First-principles data

Sc₂LiO₃ (C2/m, monoclinic) by DFT-r2SCAN => average volume per atom 10 Å^3/atom